DFT results

With r²SCAN, we obtain for O at the Σ3 (110) twist grain boundary in bcc Mo (most stable site, one solute atom per 0.84 nm²) a nearest Mo neighbor distance of the O solute of 2.02 Å, an O solute charge from Bader analysis of -1.29 e and an oxygen solute atomic volume from Voronoi analysis of 9.7 Å^3.